First-principles data

DFT-r2SCAN predicts that a pair made of Be substituting for Ga and a Ga vacancy in zincblende gallium(III) arsenide (charge -1, Cs symmetry, local vibrational mode: the highest of 3) (remark: the ground state's spin is unsure; a nearby empty level may soften the modes too much) has a harmonic wavenumber of 471 cm-1 and a harmonic wavenumber (64-site cell, one k-point) of 485 cm-1. r2SCAN+rVV10 gives the band of the antisymmetric Ru-C stretch of C bonded to O and Ru (mixed with the skeletal bend at Ru bonded to six C and O; one mode per cell) at the reacting site after the step Ru(chd)(CO)3 → Ru(chd)(CO)2* + CO (chd = 1,3-cyclohexadiene) on hydroxylated α-Al$_{2}$O$_{3}$(0001) surface with 15.3 bridging OH groups per nm² (supercell cross-section 1.4 nm²) (remark: such values missed their lab check in r2SCAN+rVV10; the product may have lower forms) a harmonic wavenumber of 495 cm-1 and a harmonic wavenumber with D in place of H of 490 cm-1.